Computed values

Ir$_3$Nb (Pm$\bar{3}$m) was studied in PBEsol, where its compression modulus equals 349 GPa.
Within PBEsol, Ta2Al3 (P4/m) (on the lattice of Ta2Ga3) is found to have a compression modulus of 161 GPa.